[DFT (r2SCAN)] ordered Ba₀.₅Ca₀.₅IrN (space group P-4m2): electron-phonon resistivity at 300 K = 4.9 uOhm cm
[DFT (PBEsol)] Mo: electron-phonon resistivity at 300 K = 5.3 uOhm cm; vs lab value: resistivity = 5 μΩ cm
[DFT (PBEsol)] La₂Ir₂Ni (space group Immm): electron-phonon resistivity at 300 K = 37.6 uOhm cm
[DFT (PBEsol)] Pd₂Au (space group C2/c): electron-phonon resistivity at 300 K = 16.7 uOhm cm
[DFT (r2SCAN)] LaN₂ (space group C2/c): electron-phonon resistivity at 300 K = 25.2 uOhm cm
[DFT (r2SCAN)] LaAu₂AgZn₂ (space group P-3m1): electron-phonon resistivity at 300 K = 27.2 uOhm cm
[DFT (PBEsol)] TaNbWCu3 (space group Pm): electron-phonon resistivity at 300 K = 23.5 uOhm cm
[DFT (r2SCAN)] Zr₂AuZn (space group P4mm): electron-phonon resistivity at 300 K = 25.5 uOhm cm
[DFT (r2SCAN)] TiTa2W3 (space group P4/mmm): electron-phonon resistivity at 300 K = 13.9 uOhm cm
[DFT (r2SCAN)] Cu₃Sb (space group I4/mmm), on the lattice of Ni3Sb: electron-phonon resistivity at 300 K = 7.1 uOhm cm
[DFT (PBEsol)] TaZn₃ (space group P-6m2), on the lattice of TaAu3: electron-phonon resistivity at 300 K = 37.7 uOhm cm
[DFT (r2SCAN)] B19 WIr (space group Pmma): electron-phonon resistivity at 300 K = 11.7 uOhm cm